Computed values

At the hybrid DFT (HSE06) level, the Y<sub>Hf</sub> defect in m-hafnia (charge +1, spin 1, about C1 symmetry) (remark: a lower, rearranged state exists) shows a net spin on all the Hf atoms of -0.07 electrons, a net spin on all the O atoms of 2.08 electrons and a net spin on all the Y atoms of 0.00 electrons.